We ran the RPA on the spins' coupling (on r2SCAN+U's orbitals) on Li5Fe4Si6O20 [P1] and found that its E_AFM − EFM (RPA) is -6 meV per magnetic atom.
We ran the RPA on the spins' coupling (on r2SCAN+U's orbitals) on Fe₂O(PO₄) [C2/c] and found that its E_AFM − EFM (RPA) is -48 meV per magnetic atom.
When CoH₆C₄O₆ [P2₁/c] is calculated with the RPA on the spins' coupling (on r2SCAN+U's orbitals) (remark: too small to rank the orders), the E_AFM − EFM (RPA) is -4 meV per magnetic atom.
We ran the RPA on the spins' coupling (on r2SCAN+U's orbitals) on La3FeO6 [Cmc21] (remark: too small to rank the orders) and found that its E_AFM − EFM (RPA) is 0.0 meV per magnetic atom.
We ran the RPA on the spins' coupling (on r2SCAN+U's orbitals) on Mn₂Fe₃W(PO₄)₆ [R3] and found that its E_AFM − EFM (RPA) is -14 meV per magnetic atom.
When Li₄Cr₂Si₃O₁₀ [C2/c] is calculated with the RPA on the spins' coupling (on r2SCAN+U's orbitals), the E_AFM − EFM (RPA) is -13 meV per magnetic atom.
When Li4Mn3O8 [R-3m] is calculated with the RPA on the spins' coupling (on r2SCAN+U's orbitals) (remark: too small to rank the orders), the E_AFM − EFM (RPA) is 2 meV per magnetic atom.
We ran the RPA on the spins' coupling (on r2SCAN+U's orbitals) on rubidium iron pyrophosphate [P2₁/c] and found that its E_AFM − EFM (RPA) is -6 meV per magnetic atom.
We ran the RPA on the spins' coupling (on r2SCAN+U's orbitals) on Rb₃Mn₂F₇ [I4/mmm] and found that its E_AFM − EFM (RPA) is -20 meV per magnetic atom and its exchange coupling J through a single anion (RPA) is -3.9 meV.
We ran the RPA on the spins' coupling (on r2SCAN+U's orbitals) on zinc-blende cobalt monoxide [F-43m] and found that its E_AFM − EFM (RPA) is -102 meV per magnetic atom and its exchange coupling J through a single anion (RPA) is -12.7 meV.
We ran the RPA on the spins' coupling (on r2SCAN+U's orbitals) on CrNbO4 [I41md] (remark: too small to rank the orders) and found that its E_AFM − EFM (RPA) is 0.0 meV per magnetic atom.
We ran the RPA on the spins' coupling (on r2SCAN+U's orbitals) on Li₅Ni₂Fe₅O₁₂ [C2] and found that its E_AFM − EFM (RPA) is -66 meV per magnetic atom.